## a-SiO2 slab with 4.1 surface OH per nm², 1,3-diisopropylimidazol-2-ylidene adsorbed, slab cell with a surface area of 1.45 nm²
HSE06-D3(BJ)//r2SCAN+rVV10 results
remark: not checked against measurements; one patch of a glass that a learned potential made; the slab has a lower form
adsorption energy of the intact molecule, negative when bound: -1.73 eV